Calculated properties

RPBE on rescaled r2SCAN geometries gives nitrogen trapped by the aluminum vacancy in Ti$_2$AlC (space group P6$_3$/mmc) (nitrogen with 2 Al and 2 Ti in its coordination shell) (remark: not checked against measurements) an interstitial N–vacancy binding energy without zero-point correction (positive = attractive) of 0.17 eV and a N–vacancy binding energy (relative to interstitial N, positive for attraction, with r2SCAN ZPE correction) of 0.19 eV.